La2HfN2S2 (P-6m2, hexagonal); PET-MAD-S 1.6 (machine-learned potential); single-crystal elastic constant C11 181.3 GPa; single-crystal elastic constant C12 99.20 GPa; single-crystal elastic constant C13 38.86 GPa; single-crystal elastic constant C33 280.6 GPa; single-crystal elastic constant C44 -30.99 GPa
Pt2GeSi2 (I4/mmm, tetragonal); MACE-MPA-0 (machine-learned potential) (remark: doubtful: it relaxed to a cell whose proportions differ from the given one's by over 8%); single-crystal elastic constant C11 135.3 GPa; single-crystal elastic constant C12 115.4 GPa; single-crystal elastic constant C13 119.4 GPa; single-crystal elastic constant C33 188.8 GPa; single-crystal elastic constant C44 17.53 GPa
Cs2Zn3N2S (P6/mmm); MACE-MPA-0 (machine-learned potential); single-crystal elastic constant C11 55.21 GPa; single-crystal elastic constant C12 57.50 GPa; single-crystal elastic constant C13 -2.55 GPa; single-crystal elastic constant C33 33.86 GPa; single-crystal elastic constant C44 -7.33 GPa
WSe3 (P4/nmm, tetragonal); PBE; single-crystal elastic constant C11 65.32 GPa; single-crystal elastic constant C12 40.18 GPa; single-crystal elastic constant C13 1.14 GPa; single-crystal elastic constant C33 2.51 GPa; single-crystal elastic constant C44 -0.84 GPa
Zr4CSb4 (I4/mmm); PET-OMAD-S (machine-learned potential); single-crystal elastic constant C11 88.03 GPa; single-crystal elastic constant C12 43.94 GPa; single-crystal elastic constant C13 58.61 GPa; single-crystal elastic constant C33 125.0 GPa; single-crystal elastic constant C44 -3.02 GPa
Ti (Im-3m); revPBE (remark: doubtful: the cell is unstable against strain in DFT); single-crystal elastic constant C11 90.39 GPa; single-crystal elastic constant C12 111.5 GPa; single-crystal elastic constant C44 41.73 GPa
PbSe (F-43m, cubic); r2SCAN+rVV10 (remark: doubtful: the cell is unstable against strain in DFT); single-crystal elastic constant C11 36.72 GPa; single-crystal elastic constant C12 36.28 GPa; single-crystal elastic constant C44 -8.81 GPa
L21 VNi2Sn; SevenNet-0 (machine-learned potential); single-crystal elastic constant C11 91.59 GPa; single-crystal elastic constant C12 136.1 GPa; single-crystal elastic constant C44 -21.30 GPa